{"compound": "CuRhSe4", "space_group": "P2/m", "system": "Zn_Cu center, 1 in every 4 substituted", "method": "r²SCAN+rVV10", "density of states within about 0.4 eV of the Fermi level [states/eV per atom]": 0.279}
{"compound": "Au3Rb2CsAs2", "space_group": "R-3m", "system": "Cs_Rb^{0} center, 32-atom supercell, referenced to the pure elements", "method": "r2SCAN meta-GGA", "formation energy [eV]": 0.0}
{"compound": "CaAuBi2", "space_group": "P4/nmm", "method": "PET-MAD-S 1.6 (machine-learned potential)", "bulk modulus [GPa]": 49}
{"compound": "RuMn4Nb5", "space_group": "P4/mmm", "method": "MACE-MPA-0 (machine-learned potential)", "formation energy [eV per atom]": -0.2}
{"compound": "WN2", "space_group": "P6422", "system": "(10-11) surface, 15.8 Å film", "method": "rev-vdW-DF2", "ionization energy [eV]": 5.5}
{"compound": "(010)-oriented Cd3MgSSe3 surface", "space_group": "Cm", "system": "6.4 Å thick layer", "method": "DFT (PBEsol)", "surface energy [J/m²]": 0.4}
{"compound": "NiLaSrO4", "space_group": "I4mm", "method": "HISS", "largest spin moment on one atom [μB]": 1.263}
{"compound": "rutile IrO2", "system": "substitutional vanadium impurity at the Ir site, 1 in every 8 substituted", "method": "HSE06 hybrid DFT", "remark": "doubtful: it includes the strain energy of another functional's geometry", "substitution energy [eV]": -5.9}
{"compound": "MgNaAsO4", "space_group": "I-4", "system": "Mo_As center, 1 in every 5 substituted", "method": "DFT-LDA", "remark": "doubtful: it includes the strain energy of another functional's geometry", "substitution energy [eV]": -0.7}
{"compound": "Sc5Ge3", "space_group": "P63/mcm", "system": "Hf substituting for Sc (8-fold site), 1 in 20", "method": "optB88-vdW", "density of states within about 0.4 eV of the Fermi level [states/eV per atom]": 0.704}
{"compound": "Zn4Ba3Ge2", "space_group": "C2/m", "system": "V_Ba^{0} center (site 2 of 2), 27 atoms per supercell", "method": "r2SCAN meta-GGA", "density of states within about 0.4 eV of the Fermi level [states/eV per atom]": 0.497}
{"compound": "HgCd4S4Te", "space_group": "Cm", "method": "DFT (PBEsol)", "volume [Å³ per atom]": 26}